{"formula": "DyRu2SiC", "sg": "Cmcm", "case": "(112) surface, ending in Ru over Si", "xc": "r2SCAN meta-GGA", "work function [eV]": 4.15}
{"formula": "hexagonal TbCo3B2", "sg": "P6/mmm", "case": "(10-10) facet, TbCo termination above B", "xc": "r2SCAN meta-GGA", "work function [eV]": 3.85}
{"formula": "Ru2Sn3", "sg": "P-4c2", "case": "(001) surface, ending in RuSn2 over Ru", "xc": "r2SCAN meta-GGA", "work function [eV]": 4.54}
{"formula": "hcp Cd", "case": "(10-10) facet, Cd termination above Cd", "measured": "Cd (P63/mmc): work function 4.1 eV (value at 0 K)", "xc": "r2SCAN meta-GGA", "work function [eV]": 4.07}
{"formula": "CaCr2Al10", "sg": "P4/nmm", "case": "(110) surface, ending in CaAl4 over Al and Al", "xc": "r2SCAN meta-GGA", "work function [eV]": 3.93}
{"formula": "tetragonal Ba2Mg3In5", "sg": "P-4m2", "case": "(001) facet, In termination above 2 Mg", "xc": "r2SCAN meta-GGA", "work function [eV]": 4.06}
{"formula": "cubic MgIn3", "sg": "Pm-3m", "case": "(100) facet, 2 In termination above MgIn", "xc": "r2SCAN meta-GGA", "work function [eV]": 4.17}
{"formula": "cubic UMn2", "sg": "Fd-3m", "case": "(110) facet, half a layer of Mn termination above UMn", "xc": "r2SCAN meta-GGA", "work function [eV]": 3.87}
{"formula": "cubic Sr6Al7O16", "sg": "I-43d", "case": "(110) facet, half a layer of O termination above Sr, AlO, SrO (out of SrO2) and O", "xc": "r2SCAN meta-GGA", "work function [eV]": 2.66}
{"formula": "LaNiO3", "sg": "R-3c", "case": "(10-11) surface, ending in half a plane of LaO over O", "xc": "r2SCAN meta-GGA", "work function [eV]": 4.31}
{"formula": "hexagonal Pd2Ge", "case": "(11-21) facet, 2 Ge termination above 2 Pd", "xc": "r2SCAN meta-GGA", "work function [eV]": 4.88}
{"formula": "antiperovskite Mn3PtN", "case": "(111) facet, N termination above Mn3Pt", "xc": "r2SCAN meta-GGA", "work function [eV]": 5.19}
{"formula": "tetragonal SrMg2InGe", "sg": "I4mm", "case": "(103) facet, Mg termination above Ge", "xc": "r2SCAN meta-GGA", "work function [eV]": 3.58}
{"formula": "monoclinic La3Y2ScTe6", "sg": "C2/m", "case": "(001) facet, La termination above Te", "xc": "r2SCAN+rVV10", "work function [eV]": 2.96}
{"formula": "tetragonal Sc3MgRh2", "sg": "P4/mmm", "case": "(101) facet, Rh termination above Sc", "xc": "r2SCAN meta-GGA", "work function [eV]": 3.58}
{"formula": "tetragonal Ba8As5Se", "sg": "I-4", "case": "(101) facet, Ba termination above As, 2 Ba, As, Ba, As, Ba and As", "xc": "r2SCAN+rVV10", "work function [eV]": 2.67}
{"formula": "Dy3InN", "sg": "Pm-3m", "case": "(111) surface, ending in N over Dy3In", "xc": "r2SCAN meta-GGA", "work function [eV]": 4.22}
{"formula": "orthorhombic Zr3Cu4Si4", "sg": "Immm", "case": "(121) facet, Cu termination above Si", "xc": "r2SCAN meta-GGA", "work function [eV]": 4.30}
{"formula": "Pd3Sn4", "sg": "C2/m", "case": "(010) surface, ending in Pd3Sn4 over Pd3Sn4", "xc": "r2SCAN meta-GGA", "work function [eV]": 4.53}
{"formula": "monoclinic Au3SnP7", "sg": "P21/m", "case": "(100) facet, Au2Sn termination above 2 P", "xc": "r2SCAN meta-GGA", "work function [eV]": 5.09}
{"formula": "MoAl5", "sg": "R-3c", "case": "(01-12) surface, ending in half a plane of Al over Al and Al", "xc": "r2SCAN meta-GGA", "work function [eV]": 4.17}
{"formula": "orthorhombic Y3Pd3InAl2", "sg": "Amm2", "case": "(010) facet, Al termination above Pd", "xc": "r2SCAN meta-GGA", "work function [eV]": 4.01}
{"formula": "Ni3Cu", "sg": "C2/m", "case": "(001) surface, ending in Cu over Ni", "xc": "r2SCAN meta-GGA", "work function [eV]": 4.58}
{"formula": "tetragonal Nb3B2", "sg": "P4/mbm", "case": "(110) facet, Nb termination above 2 Nb", "measured": "Nb3B2 (P4/mbm): work function 3.3 eV (thermionic emission)", "xc": "r2SCAN meta-GGA", "work function [eV]": 4.68}
{"formula": "orthorhombic AgPdRhO4", "sg": "Imma", "case": "(110) facet, 2 O termination above PdRh", "xc": "r2SCAN meta-GGA", "work function [eV]": 5.47}
{"formula": "orthorhombic Sc3Se", "sg": "Cmcm", "case": "(010) facet, Se termination above 2 Sc", "xc": "r2SCAN meta-GGA", "work function [eV]": 3.50}
{"formula": "rhombohedral CrGa", "sg": "R-3m", "case": "(02-21) facet, Ga termination above 2 Cr", "xc": "r2SCAN meta-GGA", "work function [eV]": 4.32}
{"formula": "Ni3Sn2", "sg": "Pnma", "case": "(100) surface, ending in Sn over NiSn", "xc": "r2SCAN meta-GGA", "work function [eV]": 4.59}
{"formula": "CaMg2Ag", "sg": "Cmcm", "case": "(010) surface, ending in Ca over 2 Mg", "xc": "r2SCAN meta-GGA", "work function [eV]": 2.81}
{"formula": "Zr3RhPd2Al3", "sg": "P-62m", "case": "(10-10) surface, ending in Zr over Pd", "xc": "r2SCAN meta-GGA", "work function [eV]": 3.69}
{"formula": "cubic PtIn2", "sg": "Fm-3m", "case": "(111) facet, In termination above Pt", "xc": "r2SCAN meta-GGA", "work function [eV]": 4.20}
{"formula": "C15 YPt2", "case": "(110) facet, YPt termination above Pt", "xc": "r2SCAN meta-GGA", "work function [eV]": 3.27}